Simulation summary

TaAlGe in F222, orthorhombic by DFT (r2SCAN) → mean Bader basin volume (Ta) 18.3 Å³, mean Bader basin volume (Al) 10.9 Å³, mean Bader basin volume (Ge) 19.1 Å³
Sr4CaS5 in I4/mmm, tetragonal by r2SCAN+rVV10 → electron mass (in the ab plane) 0.41 m_e, electron mass (along c) 0.46 m_e